When the reaction O-H* + Ru(chd)(CO)3 → O-Ru(CO)3(chd·H)* (Ru(chd)(CO)3 = tricarbonyl(1,3-cyclohexadiene)ruthenium) at a full inhibitor layer of acetic acid (bound by AcOH + OH* → C2H3O2* + H2O; 0.7 per nm²) on model SiOCH: methylated a-SiO2, 2.8 Si-CH3 nm⁻², 1.4 OH nm⁻² (10 Pa gas pressure, 1.45 nm² cell) is calculated with transition-state theory on ωB97M-V//r²SCAN+rVV10 (remark: not checked against measurements; a higher saddle may lie on the way; an unconfirmed saddle; one patch of a glass that a learned potential made; the product can fall back, so it assumes a further step that takes 1 s; the slab may have a lower form; with estimated vibrations), the lg(r_net / s⁻¹) per site, competing pathways excluded, T = 150 °C is -38.4, the lg(r_net / s⁻¹) per site, competing pathways excluded, T = 250 °C is -34.1 and the lg(r_net / s⁻¹) per site, competing pathways excluded, T = 350 °C is -31.1.
When off-center substitutional H at the Mo site in Mo3Al (Pm-3n) is calculated with LAK + defect scattering theory (remark: not checked against measurements), the residual resistivity per atomic percent in the dilute limit is 41.5 μΩ cm per at.%.
When the elementary step cyclo[C(CHCH3)CHCHCHCH]_ads → cyclo[C(CCH3)CHCHCHCH]_ads + H_ads at the Si-terminated CoSi2(111) surface is calculated with r²SCAN+rVV10//rev-vdW-DF2 (remark: not checked against measurements), the ΔEr (each adsorbed species calculated separately) is 0.33 eV.
When the gas-phase dissociation Si(nPr)(OMe) → Si(nPr) + OCH3 is calculated with r²SCAN-D4//ωB97X-D3(BJ) (remark: not checked against measurements), the BDE(0 K) is 4.42 eV.
When the reaction SiCl* + H* → HCl* + Si* on Si-terminated tetragonal MoSi2(112) precovered with 14.5 O per nm² (1.24 nm² cell) is calculated with harmonic transition-state theory on r²SCAN+rVV10//rev-vdW-DF2 (remark: the same calculation in rev-vdW-DF2 missed its lab check on clean surfaces' barriers; the surface itself rearranges; the layer rearranges into a higher form than its reference, and a lower one may exist; the layer has a lower arrangement that the search missed; the barrier may be too high, as the path starts above the reactants' lowest state; may include a further rebuilding of the surface), the base-10 logarithm of the per-site forward rate constant in s⁻¹ at 200 °C and unit coverages is -20.6, the base-10 logarithm of the per-site forward rate constant in s⁻¹ at 300 °C and unit coverages is -14.7, the base-10 logarithm of the per-site forward rate constant in s⁻¹ at 400 °C and unit coverages is -10.5 and the log10 of the reverse rate constant in s⁻¹ at 300 °C, per site at unit coverages is 6.3.
When the Hf_Ga defect in IGZO (InGaZnO4) (P2/m) (cation-ordered supercell, global-minimum configuration found per charge state) is calculated with HSE (remark: not checked against measurements), the hydrostatic strain-induced shift in formation energy for charge state q = +1 at ΔV/V = -1.5%, with EF at the valence band maximum is 185 meV, the hydrostatic strain-induced shift in formation energy for charge state q = +1 at ΔV/V = +1.5%, with EF at the valence band maximum is -179 meV, the formation energy at -2% (001) biaxial strain relative to the unstrained crystal, charge state +1, Fermi level at the valence band maximum is -65 meV, the formation energy at +2% (001) biaxial strain relative to the unstrained crystal, charge state +1, Fermi level at the valence band maximum is 98 meV, the change in defect formation energy at -1% strain under uniaxial stress along [100], charge state +1, Fermi level at the VBM is -16 meV and the change in defect formation energy at +1% strain under uniaxial stress along [100], charge state +1, Fermi level at the VBM is 15 meV.
When the aqueous equilibrium [Zn(H2O)6]²⁺ + C2H6O2 ⇌ [Zn(C2H6O2)(H2O)4]²⁺ + 2 H2O (ligand, in any protonation state: ethylene glycol) is calculated with ωB97M-V/SMD//B3LYP-D4 with no outer waters (remark: this method missed its lab check; the method's mean absolute error on like measurements is 8.1 log units), the binding constant expressed as log10 K at 25 °C is 0.6 and the standard Gibbs free energy of reaction at 25 °C is -3.5 kJ/mol.
We ran one-shot HSE06 on r²SCAN+rVV10 orbitals and geometries on an unsupported 8-cation-layer HfO2 (100) slab cleaved from the tetragonal P42/nmc phase (indexed with a = 3.6 Å, b = 3.6 Å, c = 5.2 Å, (1×2) surface cell, unpassivated) (remark: this method missed its lab check; it may have no barrier to the lower form; only metastable; the k-mesh can miss a band edge) and found that its ionisation potential from the bulk valence band maximum at the higher-vacuum-level face is 7.97 eV and its IP (bulk VBM, lower-vacuum-level side) is 7.50 eV.
We ran HSE06 (relaxed in HSE06) on the F_O defect in a-In-Ga-Zn-O with a cation ratio of In:Ga:Zn = 1:1:4 (Fermi level at the conduction band edge, reference states ½F2 and ½O2, oxygen site with original nearest neighbors Ga (1.82 Å) and Zn (1.89, 1.92 Å)) (remark: a learned potential made the glass; not checked against measurements; one site in one model) and found that its formation energy in charge state +1 is -0.55 eV and its formation energy in charge state -1 is 1.69 eV.
We ran PBEsol (partly with r²SCAN force constants) + T-matrix and Boltzmann transport on the Er_Ga defect in zinc-blende gallium arsenide (F-43m) (neutral charge state, defect density 1×10²⁰ cm⁻³) (remark: the same calculation in r2SCAN missed its lab check; from a small supercell, whose images affect the defect strongly) and found that its average defect scattering rate of 0.5 THz phonons from the force-constant difference alone is 0.21 ns⁻¹, its average defect scattering rate of 1 THz phonons from the force-constant difference alone is 6.5 ns⁻¹, its average defect scattering rate of 1.5 THz phonons from the force-constant difference alone is 170 ns⁻¹, its average defect scattering rate of 2 THz phonons from the force-constant difference alone is 89 ns⁻¹, its average defect scattering rate of 3 THz phonons from the force-constant difference alone is 44 ns⁻¹ and its average defect scattering rate of 4 THz phonons from the force-constant difference alone is 4.6 ns⁻¹.
We ran scalar-relativistic Hartree-Fock on an isolated neutral Ar–Te atom pair (lowest state found, referenced to the free atoms) (remark: not checked against measurements) and found that its pair potential V(r) at r = 0.25 Å is 9732.0 eV, its pair potential V(r) at r = 0.3 Å is 6464.4 eV, its pair potential V(r) at r = 0.35 Å is 4367.1 eV, its pair potential V(r) at r = 0.4 Å is 3073.3 eV, its pair potential V(r) at r = 0.45 Å is 2240.8 eV and its pair potential V(r) at r = 0.5 Å is 1685.9 eV.
We ran r²SCAN+rVV10 on polar orthorhombic (Pca21) Hf0.5Zr0.5O2 with Mg on 3.12% of the cation sites and compensating vacancies on 1.56% of the O sites ((111) film at +2% biaxial strain, one quasi-random Zr16Hf15MgO63 cell, single domain, axis 1 the long one and 3 along the polarization as counted from fluorite) (remark: not checked against measurements) and found that its piezoelectric strain coefficient d33,f of a clamped thin film, normal to the film plane is 0.47 pm/V.
We ran harmonic transition-state theory on RPBE//rev-vdW-DF2 on the reaction HCN* → CH* + N* on Ir(111) and found that its log₁₀ of the forward rate constant kf (s⁻¹) at 200 °C is 3.8, its log₁₀ of the forward rate constant kf (s⁻¹) at 300 °C is 5.5, its log₁₀ of the forward rate constant kf (s⁻¹) at 400 °C is 6.6, its log10 of the reverse rate constant in s⁻¹ at 300 °C, per site at unit coverages is -1.5 and its log10 of the fraction of gas-phase collisions with the surface that lead to reaction at 300 °C is -6.0.
When the etch reaction HfF4(s) + 2 HBr(g) → HfF2Br2(g) + 2 HF(g) of solid HfF4 (C2/c) is calculated with r²SCAN+rVV10, the energy change of the overall reaction per etched atom is 3.09 eV.
When an isolated neutral Li–Pb atom pair (lowest-lying state found, unrestricted orbitals) is calculated with scalar-relativistic r²SCAN, the number of spin-up minus spin-down electrons with the atoms 1.5 Å apart is 3, the number of spin-up minus spin-down electrons with the atoms 1.6 Å apart is 3, the number of spin-up minus spin-down electrons with the atoms 1.8 Å apart is 3, the number of spin-up minus spin-down electrons with the atoms 2 Å apart is 3 and the number of spin-up minus spin-down electrons with the atoms 2.2 Å apart is 3.
We ran r²SCAN on wurtzite AlN with 33.3% Sc on the cation sublattice ((0001) layer biaxially strained by +2%, one Al32Sc16N48 quasirandom cell, no configurational averaging) (remark: not checked against measurements) and found that its unit-cell parameter a is 3.329 Å and its c is 4.880 Å.
We ran RPBE on Mo(110) under 1.5% of biaxial compression and found that its vacuum work function is 4.50 eV.
We ran optB88-vdW//r²SCAN+rVV10 on the reaction RuO4 → RuO3* + O* at a full inhibitor layer of bis(dimethylamino)dimethylsilane (bound by SiMe2(NMe2)2 → SiC4H12N* + C2H6N*; 1.1 per nm²), less one molecule per cell, on bare TiN(100) (1.78 nm² cell) (remark: not checked against measurements; from a constrained structure, not a true saddle; its electronic state is in doubt; other bonds change too) and found that its apparent activation energy relative to the separated reactants is -6.61 eV and its TS energy on the inhibited surface relative to that on the uninhibited surface, each at its best site is -0.54 eV.
When an O atom (bonded to 2 Zr at 2.01 to 2.20 Å and 1 Hf at 2.11 Å; 3.0 Å from the defect's centre; 1.8 Å into the orthorhombic Hf0.5Zr0.5O2 from the interface) at an O vacancy (charge -1; spin moment 1 μB; 0.3 Å into the orthorhombic Hf0.5Zr0.5O2 from the interface) in a stack of orthorhombic-phase (100) Hf0.5Zr0.5O2 on top of a-SiO2 is calculated with r²SCAN ΔSCF on HSE06 geometries (remark: atoms' shifts narrowly missed their lab check; one small model of the interface; the alloy is an ordered stand-in; the mean of any spin-split line), the core-level O 1s binding-energy shift (relative to the mean line inside the orthorhombic Hf0.5Zr0.5O2 without the defect) is -0.30 eV.
We ran CCSD(T)//PBE0-D3(BJ) on the gas-phase reaction Ge(SMe)4 → Ge(SMe)3 + SMe (remark: not checked against measurements) and found that its bond dissociation enthalpy at 298 K is 306.1 kJ/mol.
We ran ωB97M-V//ωB97X-D3(BJ) on the gas-phase silylation Ir(acac)(CO)2 + Si2H6 → Ir(SiH3)(CO)2 + SiH3OC(CH3)(CHC(CH3)(O)) (acac: acetylacetonate) (remark: not checked against measurements) and found that its ΔrH(298 K) is 84.8 kJ/mol, its molar Gibbs energy change on reaction at 100 °C and a pressure of 1 bar is 69.2 kJ/mol, its molar Gibbs energy change on reaction at 200 °C and a pressure of 1 bar is 65.4 kJ/mol, its molar Gibbs energy change on reaction at 300 °C and a pressure of 1 bar is 61.7 kJ/mol and its molar Gibbs energy change on reaction at 400 °C and a pressure of 1 bar is 58.1 kJ/mol.
When gaseous Mo(allyl)(CO) (name: (allyl)(carbonyl)molybdenum) is calculated with ωB97X-D3(BJ) (remark: a ground state's spin is unsure), the shortest Mo–C bond length (central atom to ligand) is 1.868 Å, the longest Mo–C distance from the central atom to a ligand is 2.170 Å and the C-Mo-allyl angle is 92 degrees.
When a Zn atom (neighbours O at 1.94, 2.01, 2.05 and 2.19 Å; H at 1.78 Å; nearest metal Ga at 2.90 Å; 1.78 Å from the defect) at interstitial H (charge 0; as H on metal; nearest metals Zn at 1.8 Å, Ga at 2.2 Å, In at 3.2 Å, In at 3.3 Å and Ga at 3.3 Å) in amorphous InGaZnO_x (In/Ga/Zn molar ratio 1/2/1) is calculated with LAK on r²SCAN geometries (remark: a learned potential made the glass; the structure isn't a minimum in HSE06; this form is never the stable one in HSE06), the site-projected s spin magnetisation (PAW sphere) is -0.012 electrons, the l = 1 projected spin population in the atom's PAW augmentation sphere is 0.003 electrons and the local d spin magnetization in the PAW sphere is 0.057 electrons.
We ran GGA-PBEsol on gadolinium and fluorine co-doped monoclinic HfO2 (P21/c) with cation-site and anion-site dopant fractions of 3.12% and 1.56% respectively (fully relaxed Hf31GdO63F supercell, one special quasi-random structure) (remark: not checked against measurements; 4f levels left out) and found that its calculated bandgap energy (counting any defect levels) is 4.00 eV.
When the Si_O defect in wurtzite beryllium oxide (P6_3mc) is calculated with HSE (remark: the host's gap may be too narrow), the transition level ε(+/0) measured from the VBM is 4.84 eV, the donor ionization energy (+/0) is 4.72 eV, the acceptor ionization energy (0/−) is 5.72 eV, the transition level ε(0/−) measured down from the CBM is 3.84 eV, the transition level ε(−/2−) measured from the VBM is 6.52 eV and the transition level ε(−/2−) measured down from the CBM is 3.05 eV.
When the breaking of the Si-N bond in a cluster model of SiBN, Si(NH2)3-NHBH2, on reaction with HF2⁻ in the aqueous phase (explicit solvation by 3 further H2O, 1 mol dm⁻³ etchant, associative mechanism as an alternative to the lowest route found) is calculated with ωB97M-V/C-PCM//B3LYP-D4 (remark: this method missed its lab check; ωB97M-V's Si-N barriers are far below those from measured etch rates), the Gibbs free energy barrier at 25 °C (largest rise from the reactants or any preceding minimum) is 98.4 kJ/mol.
When [Ce(C2H5O7P2)(OH)(H2O)5]⁻(aq) (square antiprismatic, doublet, ligand bound by 2 phosphoryl O, protonated at alcohol O and phosphoryl O; ligand, in any protonation state: 1-hydroxyethane-1,1-diphosphonate) is calculated with ωB97M-V/SMD//B3LYP-D4 with no outer waters, the HOMO eigenvalue is -8.291 eV, the E(LUMO) (may correspond to a diffuse state) is 0.498 eV, the continuum solvation energy is -469.9 kJ/mol and the dipole moment relative to the centre of mass is 20.13 D.
We ran rev-vdW-DF2 on r²SCAN+rVV10 geometries on one CO molecule in H-containing amorphous SiBCN (8 at.% H, simulated as Si28B24N54C8H10) (most stable site in a single supercell, center 3.24 Å from the nearest unperturbed host atom, shortest guest–host distance d(C–H) = 2.68 Å) (remark: not checked against measurements; the glass is a bond-switching model; for the intact gas, which may also react with the glass) and found that its solution energy E_sol (gas-phase reference, negative = bound) is -0.43 eV.
We ran r²SCAN ΔSCF on an O atom (of a hydroxyl; neighbours Zn at 1.99 Å (which has 4 O), Zn at 2.00 Å (4 O), Zn at 2.08 Å (4 O); H at 0.977 Å; 0.98 Å from the defect) at interstitial H (charge +1; as a hydroxyl; nearest metals Zn at 2.5 Å, Zn at 2.5 Å, Zn at 2.5 Å, Zn at 2.6 Å and Zn at 2.7 Å) in amorphous In-Zn oxide (In:Zn = 1:5) (remark: a learned potential made the glass; without the cell's charged background, about 0.2 eV higher per unit of positive charge) and found that its EB(O 1s) − ⟨EB(O 1s, defect-free film)⟩ is 1.94 eV.
We ran ωB97X-D3(BJ) on gaseous SiOF(OH)⁻ (doublet, anion of: fluoro(hydroxo)oxosilicon) and found that its Hirshfeld charge on Si is 0.15 e, its Hirshfeld atomic charge of the terminal O on the Si centre is -0.62 e, its Hirshfeld charge on F is -0.28 e, its Hirshfeld charge on the OH ligand is -0.25 e, its Hirshfeld ρs(Si) is 0.71 and its Hirshfeld spin population on the terminal O atom bonded to the central Si is 0.14.
We ran scalar-relativistic ωB97M-V on an isolated neutral Tc–La atom pair (lowest state found, referenced to the free atoms) (remark: not checked against measurements) and found that its pair potential V(r) at r = 0.35 Å is 8977.1 eV, its pair potential V(r) at r = 0.4 Å is 6193.7 eV, its pair potential V(r) at r = 0.45 Å is 4461.1 eV, its pair potential V(r) at r = 0.5 Å is 3296.7 eV, its pair potential V(r) at r = 0.6 Å is 1860.2 eV and its pair potential V(r) at r = 0.7 Å is 1070.5 eV.
We ran B2GP-PLYP-D3(BJ)//ωB97X-D3(BJ) on the gas-phase dissociative ionization e⁻ + AlMe(NEtMe) → AlMe + NEtMe⁺ (rearranged) + 2 e⁻ (remark: not checked against measurements) and found that its thermodynamic threshold energy at 0 K is 7.58 eV.